Computed values

1. alpha-Bi2Te3: HSE06+D3 low-frequency dielectric constant 86.7; vs experiment: static permittivity 290 (in the basal plane)